Calculated properties

1. Al6PtCo (P-6m2): MACE-MPA-0 (machine-learned potential) (remark: without LO-TO splitting) maximum zone-center phonon frequency (no LO-TO splitting) 436 cm^-1
2. Al4NiCo5Nb2 (I4/mmm): PET-OMat-S (machine-learned potential) (remark: without LO-TO splitting) maximum zone-center phonon frequency (no LO-TO splitting) 382 cm^-1
3. IrFe2 (Cmcm): MACE-MPA-0 (machine-learned potential) (remark: not the ground state; without LO-TO splitting) maximum zone-center phonon frequency (no LO-TO splitting) 185 cm^-1
4. Al3Ir2Nb (P4/mmm): PET-OMat-S (machine-learned potential) (remark: without LO-TO splitting) maximum zone-center phonon frequency (no LO-TO splitting) 405 cm^-1
5. PtNiSi (P4/nmm): DFT-PBEsol (remark: without LO-TO splitting) maximum zone-center phonon frequency (no LO-TO splitting) 456 cm^-1
6. Al2ZnLaGe (I4mm): PET-OMAD-S (machine-learned potential) (remark: without LO-TO splitting) maximum zone-center phonon frequency (no LO-TO splitting) 281 cm^-1
7. ZnH12TeO9 (R3): MACE-MPA-0 (machine-learned potential) (remark: without LO-TO splitting) maximum zone-center phonon frequency (no LO-TO splitting) 3240 cm^-1
8. CdBeSi2As4 (I-4): MACE-MPA-0 (machine-learned potential) (remark: without LO-TO splitting) maximum zone-center phonon frequency (no LO-TO splitting) 439 cm^-1
9. CBrN (Pmmn), 1.5 GPa: HSE06+D3 (remark: without LO-TO splitting) maximum zone-center phonon frequency (no LO-TO splitting) 2337 cm^-1
10. CdNa2SiSe4 (I-42m): PET-MAD-S 1.6 (machine-learned potential) (remark: without LO-TO splitting) maximum zone-center phonon frequency (no LO-TO splitting) 427 cm^-1
11. ZrHfSeO5 (Pm): rev-vdW-DF2 (remark: without LO-TO splitting) maximum zone-center phonon frequency (no LO-TO splitting) 869 cm^-1
12. Hg3BeS4 (P-43m): DFT-PBEsol (remark: without LO-TO splitting) maximum zone-center phonon frequency (no LO-TO splitting) 480 cm^-1